DFT results

| crystal | space group | method | remark | onset of direct absorption at 1 per μm [eV] | calculated onset above band gap [eV] | onset of direct absorption at 10 per μm [eV] | direct absorption at 589 nm [per μm] | efficiency of an ideal solar cell 0.5 μm thick by direct absorption [%] |
|---|---|---|---|---|---|---|---|---|
| KTl2NdI6 | R3 | r2SCAN+rVV10 shifted to the HSE06 gap | 4f levels left out | 3.78 | 0.08 | 3.94 | 0.00 | 0.3 |